- Ba3SnTe5 in I4/mcm: G0W0 with spin-orbit coupling computed band gap 0.89 eV
- TaNi13Pd2Al4 in P4/mmm: r2SCAN meta-GGA (remark: the magnetic order is undecided) magnetic moment per atom 0.13 μB/atom
- SrNd3Os4Si12 in Imm2, (201) surface plane: r2SCAN meta-GGA surface energy σ 1.47 J m⁻²
- Ti3VRe2O in Fd-3m: r2SCAN meta-GGA computed band gap 0.00 eV